Simulation summary

The point defect Ga_Ge (next to 6 Ni and 3 Pd) in PdNiGe (No. 157) (1 of 9 replaced) was studied in r²SCAN, where its lattice constant a equals 6.214 Å, its lattice constant c equals 3.600 Å, its mean distance from the doped site to its 9 nearest neighbours equals 2.441 Å and its change in volume per atom equals 0.046 %.
The point defect W_Sc in ScHCl (No. 166) (1 of 8 replaced) was studied in rev-vdW-DF2, where its density of states within about 0.4 eV of the Fermi level equals 0.365 states/eV per atom.
TiTa4W5 (P4/mmm) was studied in r2SCAN+SOC, where its theoretical band gap equals 0.00 eV.
A (110)-oriented film of Cu8Sb (approx. thickness 11 Å, Au instead of the outermost Cu) was studied in HISS, where its work function equals 5.44 eV.
A sheet of Cu2CrS4 was studied in r²SCAN, where its ionization potential equals 5.56 eV.
Within PBEsol, the (100) surface of Sr2AlGeAs (No. 11) (t_film = 14.6 Å) (remark: doubtful: the gap is so narrow that the bands may be crossed or inverted) is found to have a theoretical smallest direct gap of 0.332 eV.
The point defect Hg_In in InFeF3 (No. 221) (1 of 8 replaced) was studied in PBEsol, where its density of states within about 0.4 eV of the Fermi level equals 0.655 states/eV per atom, its spin polarisation near the Fermi level equals -100 %, its net spin moment of the cell equals 33 μB and its largest spin moment on one atom equals 3.623 μB.
Within rMS-RPBEl, Hf substituting for Sb in SnSb2Te4 (R-3m) (1 in 8) (remark: doubtful: it includes the strain energy of another functional's geometry) is found to have a substitution energy of -1.24 eV.
The (100) surface of Ti4Nb4Zn (No. 139) (t_film = 9.4 Å) was studied in PBEsol, where its density of states within about 0.2 eV of the Fermi level equals 1.327 states/eV per atom.
Within r²SCAN, the (0001) surface of HfGe2 (P6222) (21.0 Å film) is found to have a surface energy of 1.68 J/m².
Within optB88-vdW, the point defect Ta_Nb in a sheet of HfNb2Se6 (1 of 6 replaced) (remark: doubtful: it includes the strain energy of another functional's geometry) is found to have a substitution energy of -0.32 eV.
A (100)-oriented film of CaCu9Cd2 (approx. thickness 8 Å, Hg instead of the outermost Cd) was studied in LDA, where its work function equals 4.44 eV.
The point defect Co_Rh in Ir3Rh2 (No. 139) (1 of 10 replaced) was studied in HSEsol (remark: doubtful), where its net spin moment of the cell equals 3.317 μB.
The (100) surface of Cs2MoOBr5 (No. 107) (t_film = 15.0 Å) was studied in HSE06, where its theoretical band gap equals 2.45 eV.
Within optB86b-vdW, the (11-20) surface of Pb2SnSeTe2 (No. 156) (t_film = 4.4 Å) is found to have an electron affinity of 3.72 eV.
The point defect C_N in r-BN (1 of 32 replaced) was studied in r2SCAN+rVV10, where its net spin moment of the cell equals 1 μB and its largest spin moment on one atom equals 0.277 μB.